Computed values

formula & system & method & remark & A$_{iso}$(²⁹Si) [MHz] & b(²⁹Si) (A∥ = a + 2b) [MHz] \\
\hline
zinc-blende carborundum & iron substituting for silicon (Fe$_{\mathrm{Si}}$), 3C polytype, charge 0, spin 2, about C3v symmetry, nucleus: Si with 4 C at 1.88 to 1.90 Å, 3.09 Å from the atom with the most spin, mean of 3 alike & DD-PBE0 on HSE06 geometries & may be spin-contaminated; the isotropic part lacks core polarization & -8.49 & -0.76 \\
elemental silicon-I & interstitial copper atom (Cu$_{\mathrm{i}}$), charge 0, spin 1/2, about Td symmetry, nucleus: Si with 4 Si at 2.36 to 2.39 Å and 1 Cu at 2.42 Å, 2.42 Å from the atom with the most spin, mean of 4 alike & r2SCAN on HSE06 geometries & probably depends on the cell's size; the isotropic part lacks core polarization & -27.6 & 0.47 \\